First-principles data

Compound, Theory, Remark, Adatom–Cu bond length (shortest) at the lowest-barrier diffusion transition state [Å], Elevation above the unadsorbed surface's outermost atom at the activated state of the easiest hop [Å], net Bader charge at the saddle point of the lowest-energy hopping path [e], "abs(μ_spin) on the adatom (Hirshfeld, easiest-hop saddle) [μB]"
single Co adatom on Cu(100) with Ag in a quarter of its top layer, r²SCAN+rVV10, the added element's arrangement is assumed, 2.23, 1.58, 0.17, 2.17